First-principles data

Crystal & Theory & E − E_initial [eV] \\
\hline
defect in Si with 4 extra O and 1 missing Si (structure 424726) & PBEsol & -0.75 \\